crystal & symmetry & case & functional & remark & work function φ [eV] \\
\hline
Ag-Cu-Al compound Ag$_3$Cu$_2$Al$_3$ & P3m1, no. 156 & (11-20) surface plane, 7.1-Å-thick slab & MS-B86bl & - & 4.18 \\
Au-Ag compound AuAg$_4$ & I4/mmm, no. 139 & (110) surface plane, 6.1-Å-thick slab & r2SCAN+SOC & - & 4.40 \\
Ir-Co-Cu-Al compound IrCoCuAl & F-43m, no. 216 & (110) surface plane, 4.1-Å-thick slab & PBEsol & - & 4.77 \\
CaPdNiP$_2$ (calcium palladium nickel phosphide) & - & (100) thin film, ~8 Å thick, outermost Ca replaced by La & HISS+SOC & - & 3.62 \\
Sc-Zr-Rh compound ScZrRh$_2$ & Fm-3m, no. 225 & (110) surface plane, 11.4-Å-thick slab & r2SCAN & - & 4.05 \\
Hf$_3$ZrSeTe$_7$ & - & Bi atom occupying a Hf lattice site (site 1 of 3) in a sheet, substituted fraction x = 1/12 & HSE06 & doubtful & 5.35 \\
Y-Zn-Al compound Y$_2$Zn$_2$Al & P4/mbm, no. 127 & (100) surface plane, 6.9-Å-thick slab & PBEsol & - & 2.98 \\
Hf-Ta-Fe compound Hf$_5$TaFe$_4$ & P4/mmm, no. 123 & (110) surface plane, 8.8-Å-thick slab & HSE06 & - & 4.38 \\
La-Ag-Sn compound La$_8$AgSn$_2$ & C2/m, no. 12 & (100) surface plane, 9.4-Å-thick slab & r2SCAN+rVV10 & - & 3.10 \\
Mg-Pd-Au compound Mg$_4$Pd$_5$Au & P4/mmm, no. 123 & (110) surface plane, 9.1-Å-thick slab & PBEsol & - & 4.25 \\
ScGeSe(100) surface & P4/nmm, no. 129 & 11.0-Å-thick slab & r2SCAN & - & 4.43 \\
Y$_3$Cu$_4$Si$_2$ (yttrium copper silicide) & C2/m, no. 12 & (001) surface plane, 23.0-Å-thick slab & GAM & doubtful: the cells may differ in a second way, such as a distortion that only some of them made, so their differences needn't come from the stated change & 2.96 \\
WSeTe & - & ultrathin sheet & mTASK & - & 4.36 \\
Sc-Ag-In compound Sc$_3$AgIn$_2$ & P-3m1, no. 164 & (10-10) surface plane, 4.3-Å-thick slab & HSE06 & - & 3.53 \\
Sc$_3$Se$_2$S(100) surface & Immm, no. 71 & 7.5-Å-thick slab & PBEsol & - & 3.32 \\
Hf$_2$VCN$_2$(11-20) surface & P3m1, no. 156 & 9.4-Å-thick slab & HSE06 & - & 3.19 \\
Mg4Sn3 & Immm & (100) surface, 6.5 Å film & HSE06 & - & 3.83 \\
V-Cr compound V$_7$Cr & I4/mmm, no. 139 & (100) surface plane, 10.4-Å-thick slab & r2SCAN & - & 4.87 \\
Hf$_2$TiS$_5$Se & - & Sb atom occupying a Hf lattice site (next to 6 S) in a sheet, 25% Sb substitution & TASK & - & 5.97 \\
Pd4CuAl3 & P4/mmm & (110) surface, 10.7 Å film & HSE06 & - & 4.70 \\
Rh$_2$Zn$_4$GeSi(11-20) surface & P-6m2, no. 187 & 4.1-Å-thick slab & PBEsol & - & 4.70 \\
Ba-Au-Sn compound Ba$_2$Au$_2$Sn & Immm, no. 71 & (010) surface plane, 12.8-Å-thick slab & r2SCAN & - & 3.17 \\
Sr-Ca-Au-Zn compound SrCaAuZn & Amm2, no. 38 & (010) surface plane, 4.3-Å-thick slab & PBEsol+D3 & - & 2.58 \\
CsPtF$_6$ (cesium platinum fluoride) & - & (11-20) thin film, ~8 Å thick, indexed on the ordered crystal's axes, outermost F replaced by Cl & LDA & - & 6.94 \\